Computed values

Task: estimate the r2SCAN ΔSCF on r2SCAN+rVV10 geometries result for a surface Mo atom (bonded to 10 Mo, and to Cl and Mo of the adsorbate; 0.1 Å above the adsorbate-free surface's top heavy atom; one of 2 alike) beside the adsorbed product of the step MoCl3* → MoCl2* + Cl* (earlier: MoCl5 dissociates at its bond to Cl, then the fragment gives Cl to the face) on bare Mo(110) slab (coverage 0.89 × 10¹⁴ cm⁻²) (remark: its lab check passed, but had no case like this; the product may have lower forms).
Answer: Mo 3d5/2 BE (vs. EF, one-point calibration to experiment) 227.91 eV, molybdenum 3d5/2 core-electron binding energy shift (ΔCEBE) from the same level in the substrate 0.02 eV, initial-state contribution to the substrate-referenced molybdenum 3d5/2 binding-energy shift 0.13 eV and Mo 3d5/2 final-state shift vs. the substrate line -0.11 eV